Calculated properties

a RbBr(100) [Fm-3m]/Ag2BaSnS4(001) [I222] junction was studied in r2SCAN+rVV10, where its work of separation equals 0.278 J/m², its shortest distance across equals 3.22 Å and its interface dipole equals -0.705 eV.
a HfB2(0001) [P6/mmm]/MgCl2(0001) [P-3m1] junction was studied in r2SCAN+rVV10 (remark: this method failed a lab check: work of separation), where its work of separation equals 0.282 J/m².
Within r2SCAN+rVV10, a Hf2Si(101) [I4/mcm]/AlN(11-20) [P63mc] junction, coincidence cell 2 (remark: this method failed a lab check: work of separation) is found to have a work of separation of 2.39 J/m².
a BaSiF6(10-10) [R-3m]/SrGeO3(10-1) [C2/c] junction was studied in r2SCAN+rVV10, where its work of separation equals 0.753 J/m², its shortest distance across equals 2.47 Å and its interface dipole equals -0.156 eV.
Within r2SCAN+rVV10, a LaN(100) [Fm-3m]/SiC2N4(110) [Pn-3m] junction is found to have a work of separation of 0.305 J/m², a shortest distance across of 2.59 Å and an interface dipole of -2.23 eV.
a Bi2O3(010) [P21/c]/BiGaO3(001) [Pcca] junction was studied in r2SCAN+rVV10, where its work of separation equals 0.551 J/m², its shortest distance across equals 1.86 Å and its interface dipole equals -0.977 eV.
Within r2SCAN+rVV10, a KTaO3(100) [Pm-3m]/BaTiO3(100) [P4mm] junction is found to have a work of separation of 1.18 J/m², a shortest distance across of 2.00 Å and an interface dipole of -2.67 eV.
a TiO2(100) [P42/mnm]/Al2O3(01-12) [R-3c] junction was studied in r2SCAN+rVV10, where its work of separation equals 1.47 J/m², its shortest distance across equals 1.78 Å and its interface dipole equals 0.439 eV.
Within r2SCAN+rVV10, I41/amd CaCrO4(110) on I41/amd LuVO4(110), fit 2 is found to have a work of separation of 1.78 J/m², a shortest distance across of 2.29 Å and an interface dipole of -0.595 eV.
a LaAlO3(110) [Pm-3m]/Bi2MoO6(120) [Pca21] junction was studied in r2SCAN+rVV10, where its work of separation equals 1.25 J/m², its shortest distance across equals 1.87 Å and its interface dipole equals -0.561 eV.
Within r2SCAN+rVV10, a WN(0001) [P-6m2]/Nb3Au(111) [Pm-3n] junction is found to have a work of separation of 5.74 J/m², a shortest distance across of 2.64 Å and a contact potential of 1.41 eV.
Within r2SCAN+rVV10, a Pb(110) [Fm-3m]/AlN(11-20) [P63mc] junction (remark: this method failed a lab check: work of separation) is found to have a work of separation of 0.628 J/m².